crystal & space group & method & mean distance from Co to its 8 nearest neighbours [Å] \\
\hline
Co$_5$Gd$_2$IrPt$_4$ & Immm, No. 71 & PBEsol & 2.537 \\